Computed values

crystal, space group, system, functional, quadrupole coupling eQVzz/h of ⁶⁹Ga [MHz], net spin on the atom (in its Voronoi cell) [electrons]
wurtzite GaN, "P6_3mc, #186", "nitrogen–gallium divacancy (VN–VGa), charge +2, spin 1, about Cs symmetry, nucleus: Ga with 4 N at 1.93 to 1.95 Å, 1.93 Å from the atom with the most spin, mean of 2 alike", DD-PBE0 on HSE06 geometries, 11.8, -0.005